First-principles data

crystal & system & method & remark & ¹⁷O QCC (C_Q) [MHz] & asymmetry parameter η of the electric field gradient tensor \\
\hline
amorphous InGaZnO$_{4}$ quenched at 3 K/ps & O atom (bonded to 3 Ga at 1.83 to 1.99 Å), defect-free, quenched sample 8 & r²SCAN & such values missed their lab check; a learned potential made the glass & 5.49 & 0.58 \\